Calculated properties

Within MACE-MPA-0 (machine-learned potential), Dy3Li3Si2Ge (space group P-62m) (remark: without LO-TO splitting) is found to have a highest zone-center phonon frequency of 379 cm⁻¹. Within GGA-PBEsol, PbHgS2 (space group P3m1) (under an applied pressure of 2 GPa) is found to have a hole mass (harmonic mean over directions) of 0.606 m_e. RbYBiH (space group R3m) was studied in GGA-PBEsol, where its bulk modulus equals 17 GPa. Within HSE, SrNiRuGe2 (space group I-4m2) is found to have a density of states within about 0.2 eV of the Fermi level of 0.216 states/eV per atom. Within r²SCAN, URhGa (space group P-62m) is found to have a density of states within about 0.2 eV of the Fermi level of 0.937 states/eV per atom, a spin polarisation near the Fermi level of 43.25 % and a largest spin moment on one atom of 2.008 μB. Within GGA-PBEsol, AgBi3O6 (space group P2/m) (remark: doubtful) is found to have a mean electron effective mass of 3.92 electron masses. Within HSE, ordered Hf0.25Zr0.5Ti0.25N (space group Fmmm) is found to have a calculated band gap of 0.00 eV. Within BLYP, HfNbMo2N4 (space group P-3m1) (P-3m1 order with 33% unlike pairs) is found to have a calculated band gap of 0.00 eV. TaNiGa (space group P-62m) was studied in r²SCAN, where its volume equals 14.1 Å³ per atom. Sr2IrCoSi2 (space group P-4m2) was studied in GGA-PBEsol, where its lowest optical phonon at the zone centre (negative if imaginary) equals 97.15 cm⁻¹. Within WC, ZrNi2P2 (space group I4/mmm) is found to have a volume of 12.9 Å³ per atom. BaSrMg5Ag5 (space group Pmmm) was studied in PET-OMat-S (machine-learned potential), where its volume equals 24.7 Å³ per atom. Within MACE-MPA-0 (machine-learned potential), ordered NaBr0.5I0.5 (space group R-3m) is found to have a volume of 31.2 Å³ per atom. Within r2SCAN+D3(BJ), LaBiH2I4 (space group C2/m) is found to have a calculated band gap of 2.24 eV. Within r²SCAN, W4Ni (space group I4/m) (-3% isotropic strain within the (001) plane) is found to have a lattice constant a of 6.641 Å, a lattice constant c of 3.349 Å, a density of 17.86 g/cm³, a mean distance to the nearest neighbour of 2.648 Å, a shortest distance from Ni to its first shell of neighbours of 2.673 Å and a longest distance from Ni to its first shell of neighbours of 2.673 Å. KNa2AsO4 (space group I-42m) was studied in rMS-RPBEl, where its volume equals 16.5 Å³ per atom. Within GGA-PBEsol, VInO3 (space group P63/mmc) is found to have a net magnetic moment of 0.40 μB per atom. Ti2InN (space group R-3m) was studied in MACE-MPA-0 (machine-learned potential), where its formation energy equals -1.10 eV per atom. ordered K0.5Li0.5NbS3 (space group R3) was studied in GGA-PBEsol, where its volume equals 25.0 Å³ per atom. Within GGA-PBEsol, strontium hexafluorogermanate (space group R-3m) is found to have a lowest optical phonon at the zone centre (negative if imaginary) of -69.03 cm⁻¹. Within r²SCAN, Ba4SrMgN2Bi2 (space group Cmmm) is found to have a volume of 30.7 Å³ per atom. Within BEEF-vdW, TlGeTe3 (space group P21/m) is found to have a density of states within about 0.2 eV of the Fermi level of 0.430 states/eV per atom. Sc3CoGa3Ge2 (space group P-62m) was studied in HSE12s, where its density of states within about 0.2 eV of the Fermi level equals 0.206 states/eV per atom. Within HSE, Cd2HgZnSe4 (space group Ima2) is found to have a calculated band gap of 1.13 eV.